Computed values

orthorhombic Sb2S3, Au_i; G0W0 from r2SCAN + r2SCAN+rVV10 relaxation energies (remark: a lower state may be missing; spin-orbit coupling matters here, and is left out; less sure for a partly filled d or f shell; not converged with the cell's size; not checked against measurements); transition level above valence band (+1/-1): 1.27 eV
amorphous SiO2 with 4.1 OH/nm², band of the Si-O stretch of O bonded to Hf and Si (mixed with the symmetric Hf-O stretch of O bonded to Hf and Si; the highest in wavenumber of 3 such; one mode per cell) at the reacting site after the step O-H* + (O)2HfCl2* → (O)3HfCl* + HCl (earlier: HfCl4 binds at O-H and loses Cl as HCl, then the grafted group loses Cl as HCl to another O-H), in-plane cell area of 1.5 nm²; rev-vdW-DF2 (remark: not checked against measurements; one small patch, and a learned potential made the glass; the product may have lower forms); infrared intensity (per cell, field normal to the surface): 370 km/mol
rhombohedral perovskite LaAlO3, Cu_Al, charge -2, atom: O with 1 Al at 1.80 Å, 1 Cu at 2.08 Å and 4 La at 2.40 to 2.88 Å, 2.1 Å from the defect; HSE06 ΔSCF on r2SCAN geometries (remark: such values missed their lab check); core-level O 1s binding-energy shift (relative to the perfect crystal): -0.89 eV
gas-phase dissociative electron attachment e⁻ + NiCl2(tmeda) → NiCl(tmeda) + Cl⁻, tmeda: tetramethylethylenediamine; B2GP-PLYP-D3(BJ)//ωB97X-D3(BJ) (remark: not checked against measurements); thermochemical threshold energy at 0 K: -0.35 eV
2×1-reconstructed Si(001) surface with its top layer of Ge, otherwise clean, reaction CH2* → CH* + H* (decomposition of an adsorbed fragment; the group's H moves to a surface Ge atom that is three or more bonds from its site) bridging neighbouring atoms of two dimers in one row (Ge and Ge), in-plane supercell area of 2.36 nm²; r2SCAN+rVV10 (remark: a state with two lone dangling bonds may have a lower, spin-polarized form; the surface rearranged as it relaxed); length of the new H-Ge bond in the product: 1.54 Å
clean GaN(11-20) surface, reaction Si2H6(g) → SiH3* + SiH3* (dissociative adsorption; SiH3 goes to the N atom and SiH3 to the Ga atom) at two bonded surface atoms (bare Ga and bare N), in-plane supercell area of 1.14 nm²; r2SCAN+rVV10; zero-point correction to the reaction energy (from the separated reactants to the product): 0.06 eV
the gas-phase silylation GeH4 + SiHCl3 → GeH3SiCl3 + H2; ωB97M-V//ωB97X-D3(BJ) (remark: not checked against measurements); activation enthalpy at 298 K (from separated reactants, singlet path): 280.2 kJ/mol
amorphous mixed oxide of indium, gallium and zinc in the atomic proportions 3:2:1, Ga atom (with a share of the trapped electrons; neighbours O at 1.90, 1.92 and 2.12 Å; nearest metal Zn at 2.34 Å; 1.74 Å from the defect) at an O vacancy (charge 0; the missing O was bonded to 1 In, 1 Ga and 2 Zn; nearest metals Ga at 1.7 Å, Zn at 2.0 Å, In at 2.4 Å, Zn at 2.5 Å and Ga at 3.2 Å); r2SCAN ΔSCF (remark: not checked against measurements; a learned potential made the glass); core-level Ga 2p binding-energy shift (relative to its element's mean in the defect-free film): -0.56 eV
aqueous conversion of [Sc(C10H12N2O8)(H2O)]⁻ (pentagonal bipyramidal, singlet, ligand bound by 2 amine N and 4 carboxyl O) to [Sc(C10H12N2O8)(H2O)2]⁻ (dodecahedral, singlet, ligand bound by 2 amine N and 4 carboxyl O), balanced by liquid water; ligand, in any protonation state: ethylenediaminetetraacetate; ωB97M-V/SMD//B3LYP-D4 with 12 explicit outer waters and a learned potential's vibrations (remark: not checked against measurements; unsure by about 10 kJ/mol; a structure keeps a stray imaginary mode); standard Gibbs energy change at 25 °C: 15.0 kJ/mol
In-Zn-O in the amorphous phase (In:Zn at. ratio 5:1), O atom (bonded to 4 In; 3.53 Å from the defect) at an O vacancy (charge +2; the missing O was bonded to 3 In; nearest metals In at 2.5 Å, In at 2.6 Å, In at 2.6 Å, In at 3.4 Å and In at 3.4 Å); LAK on r2SCAN geometries (remark: such values missed their lab check; a learned potential made the glass; the sign means little, as η is near 1); quadrupole coupling C_Q of ¹⁷O: 2.51 MHz
reaction cyclo[CCCCHCHCH]* → CCHCHCHCC* on Si-terminated tetragonal WSi2(112) precovered with 14.5 Si per nm², in-plane cell area 1.24 nm²; optB88-vdW//rev-vdW-DF2 (remark: the same calculation in rev-vdW-DF2 missed its lab check on clean surfaces' barriers; the surface itself rearranges; the layer rearranges into a lower form than its reference; the search may have missed a lower arrangement of the layer); activation barrier from the adsorbed reactant: 2.31 eV
otherwise adsorbate-free InN(11-20) surface, reaction H2O(g) + H* → OH* + H2(g) (exchange with a surface group; the molecule's H atom bonds to the surface group's H atom, and the rest of the molecule stays on the surface) at a surface In atom, A = 1.40 nm² per surface cell; HSE06-D3(BJ)//r2SCAN+rVV10 (remark: not checked against measurements); adsorption energy before reaction (negative if bound): -1.47 eV; reaction energy (from the separated reactants to the separated products): 0.31 eV; reaction energy (from the separated reactants to the adsorbed products, before desorption): 0.15 eV; desorption energy of the gaseous product: 0.16 eV
bare Si0.75Ge0.25(001)-2×1, band of the symmetric As-H stretch of AsH2 bonded to Si (one mode per cell) at the reacting site after the step AsH3(g) → AsH2* + H* (at the two atoms of one dimer (bare Si and bare Si)), in-plane cell area of 2.4 nm²; rev-vdW-DF2 (remark: not checked against measurements; the product may have lower forms); infrared intensity (per cell, field normal to the surface): 0.1 km/mol
crystalline SnF4 [I4/mmm], etch reaction SnF4(s) + 3 H2O(g) → SnF(OH)3(g) + 3 HF(g); HSE06-D3(BJ)//r2SCAN+rVV10 (remark: only r2SCAN+rVV10 has a lab check's verdict); overall reaction energy per atom removed: 2.42 eV
dissociation of I from adsorbed SiI2OC(CH3)(CHC(CH3)(O)), leaving SiIOC(CH3)(CHC(CH3)(O))* with I* also adsorbed, on the Co/Si-terminated (110) facet of CoSi2; harmonic transition-state theory on r2SCAN+rVV10//rev-vdW-DF2 (remark: the same calculation in rev-vdW-DF2 missed its lab check on barriers); log10 of the forward rate constant in s⁻¹ (200 °C): 11.6; log10 of the forward rate constant in s⁻¹ (300 °C): 11.8; log10 of the forward rate constant in s⁻¹ (400 °C): 11.9; log10 of the backward rate constant in s⁻¹ (300 °C, per site at unit coverages): 7.7
amorphous In-Zn oxide (In:Zn = 2:1), In atom (bonded to 6 O; 3.34 Å from the defect) at an O vacancy (charge +2; the missing O was bonded to 1 In and 3 Zn; nearest metals Zn at 1.9 Å, Zn at 2.3 Å, Zn at 2.4 Å, In at 2.5 Å and In at 3.3 Å); HSE06 on r2SCAN geometries (remark: such values missed their lab check, which had only other elements; a learned potential made the glass); quadrupole coupling C_Q of ¹¹⁵In: 139 MHz